formula; system; method; remark; Bader charge on Cu in the ground state [e]; Cu Bader charge (core-hole state, incl. hole charge) [e]
uncovered (111) face of copper; "surface Cu atom (bonded to 9 Cu, and to Si of the adsorbate; level with the adsorbate-free surface's top heavy atom; Cu-Cu 2.50 to 2.54 Å, Cu-adsorbate Si 2.78 Å) beside intact adsorbed SiCl2, surface coverage 1.14 nm⁻²"; r2SCAN on r2SCAN+rVV10 geometries; at best metastable, as a reacted form is lower; 0.05; 0.54